First-principles data

[a mean-field microkinetic model on RPBE//rev-vdW-DF2 (worse than guessing on published processes)] thermally activated ALD of molybdenum on Mo(110) with [Mo(η6-PhEt)2] in the first half-cycle and H₂O₂ in the second, doses: 10 Pa for 2 s then 100 Pa for 10 s, with 5 s purges, PhEt: ethylbenzene (remark: this model missed its lab check; the model has no sink for the precursor's carbon, so any that stays limits growth; saturation is unsure, as dense layers rebuild the surface; no growth of Mo, with solid Mo4O11 favoured; that may be false, as this functional puts deposition too far uphill): net growth per cycle (GPC) of Mo at 100 °C = 0.00 atoms/nm², net growth per cycle (GPC) of Mo at 200 °C = 0.00 atoms/nm², net growth per cycle (GPC) of Mo at 300 °C = 0.00 atoms/nm², net growth per cycle (GPC) of Mo at 400 °C = 0.00 atoms/nm²
[a mean-field microkinetic model on rev-vdW-DF2 (worse than guessing on published processes)] Mo₃Si thermal ALD with alternating MoBr₄ and SiH₃CH₃ pulses, MoBr₄ first, on Si-terminated Mo₃Si(110), doses: 10 Pa for 2 s then 100 Pa for 10 s, with 5 s purges (remark: this model missed its lab check; growth from the precursor alone may be false; saturation is unsure, as dense layers rebuild the surface; no growth of Mo3Si, with solid C favoured; that may be false, as this functional puts deposition too far uphill; not yet steady): net growth per cycle (GPC) of Mo at 200 °C = 0.00 atoms/nm², net growth per cycle (GPC) of Si at 200 °C = 0.041 atoms/nm²
[a mean-field microkinetic model on RPBE//rev-vdW-DF2 (worse than guessing on published processes)] thermal ABC-type ALD of MoSi₂ (A = Mo(CO)₆, B = SiHCl₃, C = H₂) on Si-terminated tetragonal MoSi₂(112), doses: 10 Pa for 2 s then 100 Pa for 10 s then 100 Pa for 10 s, with 5 s purges (remark: this model missed its lab check; the model has no sink for the precursor's carbon, so any that stays limits growth; no growth of MoSi2; that may be false, as this functional puts deposition too far uphill): net growth per cycle (GPC) of Mo at 100 °C = 0.00 atoms/nm², net growth per cycle (GPC) of Si at 100 °C = 0.00 atoms/nm², net growth per cycle (GPC) of Mo at 200 °C = 0.00 atoms/nm², net growth per cycle (GPC) of Si at 200 °C = 0.00 atoms/nm², net growth per cycle (GPC) of Mo at 300 °C = 0.00 atoms/nm², net growth per cycle (GPC) of Si at 300 °C = 0.00 atoms/nm²